Compound; Space group; Theory; Result; measured
Cu₃Li₃Pd₄; #187; DFT (r2SCAN); volume 13 Å³ per atom; -
In₄Sn; #156; r2SCAN+rVV10; net magnetic moment 0.0 μB per atom; -
NiScSi₂; #63; DFT (r2SCAN); "density 4.51 g/cm³; energy above competing phases -11 meV/atom; cohesive energy 5.28 eV/atom; states at Fermi level 0.36 per eV per atom"; -
B₂Be₂Li; #141; DFT-PBEsol; volume 9 Å³ per atom; -
ordered Zr₀.₅Ti₀.₅Te; #187; r2SCAN+rVV10; volume 23 Å³ per atom; -
BaIrSn₃; #107; DFT (r2SCAN); "density 8.54 g/cm³; energy above competing phases -38 meV/atom; cohesive energy 4.37 eV/atom; states at Fermi level 0.34 per eV per atom"; -
WSeS; P-6m2; the Wannier-Mott model (on r2SCAN's masses and permittivity); "radius of the exciton by the Wannier-Mott model 17.3 Å; binding energy of the exciton by the Wannier-Mott model 0.039 eV"; -
LuS3; Cmcm; r2SCAN+rVV10; volume 19 Å³ per atom; -
Cs2K2CdP2; R-3m; hybrid DFT (HSE06); theoretical least direct gap 1.75 eV; -
Li4PdH4; I4/mmm; phonons alone in r2SCAN, at 300 K; mean free path of electrons at 300 K in r2SCAN 39.2 nm; -
C₄TaW₃; #187; DFT (r2SCAN); formation energy -0.2 eV per atom; -
palladium phosphide sulfide; #60; DFT (r2SCAN); "density 5.01 g/cm³; energy above competing phases -57 meV/atom; cohesive energy 3.99 eV/atom"; density 5.23 g/cm³ (PdPS type, 298 K, X-ray density)